DFT results

Crystal; System; Method; Remark; Result
amorphous Ga-Zn-O with Ga:Zn = 5:1; O atom (bonded to 2 Ga and 1 Zn at 1.82 to 2.00 Å), pristine structure from quench run 6; LAK on r²SCAN geometries; "such values missed their lab check; a learned potential made the glass"; ¹⁷O QCC (C_Q) 5.36 MHz
In-Ga-Zn oxide (amorphous, 10:1:1 metal atomic ratio); "O atom (bonded to 3 In and 1 Zn; 2.71 Å from the defect) at an O vacancy holding one H (charge -1; as H on metal; the missing O was bonded to 4 In; nearest metals In at 1.7 Å, In at 1.9 Å, In at 2.6 Å, In at 2.6 Å and In at 4.0 Å)"; HSE06 on r²SCAN geometries; "such values missed their lab check; a learned potential made the glass; it may ionize in a larger cell; metals trap two of the electrons, and in HSE06 such forms are almost never as stable as charge +1"; ¹⁷O QCC (C_Q) 4.87 MHz
amorphous In-Ga oxide (In:Ga = 2:1); "O atom (bonded to 1 In and 3 Ga; 2.74 Å from the defect) at an O vacancy holding one H (charge +1; as H on metal; the missing O was bonded to 1 In and 2 Ga; nearest metals Ga at 1.9 Å, Ga at 2.5 Å, In at 2.6 Å, In at 2.9 Å and Ga at 3.6 Å)"; r2SCAN meta-GGA; "such values missed their lab check; a learned potential made the glass"; "¹⁷O QCC (C_Q) 1.97 MHz; EFG asymmetry parameter η 0.34"
amorphous In-Zn-O with In:Zn = 5:1; "O atom (bonded to 3 In; to 4 In without the defect; 2.00 Å from the defect) at an O vacancy (charge 0; the missing O was bonded to 3 In; nearest metals In at 2.3 Å, In at 2.3 Å, In at 2.4 Å, In at 2.8 Å and In at 3.2 Å)"; r2SCAN meta-GGA; "such values missed their lab check; a learned potential made the glass"; "¹⁷O QCC (C_Q) 4.56 MHz; EFG asymmetry parameter η 0.74"
In-Ga-Zn oxide (amorphous, 1:3:2 metal atomic ratio); "O atom (bonded to 1 In and 2 Ga; 2.17 Å from the defect) at interstitial H (charge +1; as a hydroxyl; nearest metals Zn at 2.4 Å, In at 2.5 Å, Zn at 2.6 Å, Ga at 2.8 Å and Zn at 3.5 Å)"; r2SCAN meta-GGA; "such values missed their lab check; a learned potential made the glass"; "¹⁷O QCC (C_Q) 5.09 MHz; EFG asymmetry parameter η 0.31"
amorphous In-Zn-O with In:Zn = 2:1; "O atom (bonded to 1 In and 3 Zn; 3.47 Å from the defect) at interstitial H (charge -1; as a hydroxyl; nearest metals Zn at 2.5 Å, In at 2.5 Å, Zn at 2.5 Å, In at 2.9 Å and Zn at 3.1 Å)"; HSE06 on r²SCAN geometries; "such values missed their lab check; a learned potential made the glass; it may ionize in a larger cell; metals trap two of the electrons, and in HSE06 such forms are almost never as stable as charge +1"; ¹⁷O QCC (C_Q) -1.89 MHz
amorphous Ga-Zn-O with Ga:Zn = 1:2; "O atom (bonded to 1 Ga and 3 Zn; 2.90 Å from the defect) at interstitial H (charge -1; as H on metal; nearest metals Ga at 1.6 Å, Zn at 1.7 Å, Zn at 2.8 Å, Ga at 3.1 Å and Zn at 3.4 Å)"; HSE06 on r²SCAN geometries; "such values missed their lab check; a learned potential made the glass; usually not the lowest form at this charge; includes a lasting rearrangement of the glass"; ¹⁷O QCC (C_Q) -2.50 MHz
amorphous In-Ga-Zn oxide (In:Ga:Zn = 3:1:1); O atom (bonded to 2 In and 2 Zn at 1.94 to 2.29 Å), defect-free, quenched sample 6; r²SCAN with semicore states; "such values missed their lab check; a learned potential made the glass"; ¹⁷O QCC (C_Q) -1.71 MHz
In-Ga-Zn oxide (amorphous, 2:1:2 metal atomic ratio); "O atom (bonded to 2 In and 2 Zn; 3.95 Å from the defect) at interstitial H (charge -1; as a hydroxyl; nearest metals Zn at 2.3 Å, Zn at 2.4 Å, In at 2.4 Å, Zn at 2.5 Å and Ga at 3.3 Å)"; HSE06 on r²SCAN geometries; "such values missed their lab check; a learned potential made the glass; it may ionize in a larger cell; metals trap two of the electrons, and in HSE06 such forms are almost never as stable as charge +1"; ¹⁷O QCC (C_Q) -1.62 MHz
amorphous In-Zn-O with In:Zn = 1:5; O atom (bonded to 1 In and 3 Zn at 1.95 to 2.11 Å), pristine structure from quench run 6; r²SCAN with semicore states; "such values missed their lab check; a learned potential made the glass"; ¹⁷O QCC (C_Q) -2.71 MHz
In-Ga-Zn oxide (amorphous, 1:3:6 metal atomic ratio); "O atom (bonded to 1 Ga and 2 Zn; to 1 Ga and 3 Zn without the defect; 3.02 Å from the defect) at an O vacancy holding one H (charge +1; as H on metal; the missing O was bonded to 4 Zn; nearest metals Zn at 2.0 Å, Zn at 2.0 Å, Zn at 2.9 Å, Zn at 2.9 Å and Zn at 3.3 Å)"; HSE06 on r²SCAN geometries; "such values missed their lab check; a learned potential made the glass"; ¹⁷O QCC (C_Q) 3.59 MHz
amorphous In-Ga-O with In:Ga = 1:1; O atom (bonded to 2 In and 1 Ga at 1.91 to 2.13 Å), pristine structure from quench run 5; LAK on r²SCAN geometries; "such values missed their lab check; a learned potential made the glass"; ¹⁷O QCC (C_Q) 5.63 MHz
In-Ga-Zn oxide (amorphous, 2:3:1 metal atomic ratio); O atom (bonded to 4 In at 2.17 to 2.23 Å), pristine structure from quench run 7; LAK on r²SCAN geometries; "such values missed their lab check; a learned potential made the glass"; ¹⁷O QCC (C_Q) 1.06 MHz
amorphous In-Ga-O with In:Ga = 1:5; "O atom (bonded to 1 In and 2 Ga; 3.94 Å from the defect) at an O vacancy holding two H (charge +2; as one H on metal and a hydroxyl; the missing O was bonded to 3 Ga; nearest metals Ga at 1.9 Å, Ga at 2.2 Å, Ga at 2.3 Å, In at 3.5 Å and Ga at 3.7 Å)"; r2SCAN meta-GGA; "such values missed their lab check; a learned potential made the glass"; "¹⁷O QCC (C_Q) 4.66 MHz; EFG asymmetry parameter η 0.10"
In-Ga-Zn oxide (amorphous, 2:1:3 metal atomic ratio); "O atom (bonded to 1 In, 1 Ga and 1 Zn; 2.93 Å from the defect) at an O vacancy holding one H (charge -1; as H on metal; the missing O was bonded to 2 In, 1 Ga and 1 Zn; nearest metals In at 1.8 Å, In at 2.2 Å, Ga at 2.4 Å, Zn at 2.8 Å and Zn at 3.4 Å)"; HSE06 on r²SCAN geometries; "such values missed their lab check; a learned potential made the glass; it may ionize in a larger cell; metals trap two of the electrons, and in HSE06 such forms are almost never as stable as charge +1; includes a lasting rearrangement of the glass"; ¹⁷O QCC (C_Q) 4.78 MHz
In-Ga-Zn oxide (amorphous, 1:4:1 metal atomic ratio); "O atom (bonded to 1 In, 2 Ga and 1 Zn; 2.57 Å from the defect) at an O vacancy holding one H (charge -1; as H on metal; the missing O was bonded to 3 Ga and 1 Zn; nearest metals Ga at 1.5 Å, Ga at 1.8 Å, Zn at 2.2 Å, Ga at 2.4 Å and Zn at 3.4 Å)"; LAK on r²SCAN geometries; "such values missed their lab check; a learned potential made the glass; it may ionize in a larger cell; metals trap two of the electrons, and in HSE06 such forms are almost never as stable as charge +1"; ¹⁷O QCC (C_Q) 2.89 MHz